{"formula": "YScS3", "sg": "Pnma", "case": "at 300 K", "xc": "r²SCAN", "median mean free path Λ of thermal energy carriers [nm]": 8.1, "median group velocity v_g of the heat carriers [km/s]": 2.7, "median heat-carrier lifetime [ps]": 3.1}
{"formula": "Cu2Al2TeS3", "sg": "C2", "case": "at 300 K", "xc": "r²SCAN", "median mean free path Λ of thermal energy carriers [nm]": 170, "median group velocity v_g of the heat carriers [km/s]": 2.8, "median heat-carrier lifetime [ps]": 58}
{"formula": "In4Sn3O12", "sg": "P1", "case": "at 300 K", "xc": "r²SCAN", "median mean free path Λ of thermal energy carriers [nm]": 34, "median group velocity v_g of the heat carriers [km/s]": 3.2, "median heat-carrier lifetime [ps]": 11}
{"formula": "Ba2YbBiO6", "sg": "R-3", "case": "at 300 K", "xc": "r²SCAN", "median mean free path Λ of thermal energy carriers [nm]": 4.6, "median group velocity v_g of the heat carriers [km/s]": 2.0, "median heat-carrier lifetime [ps]": 2.7}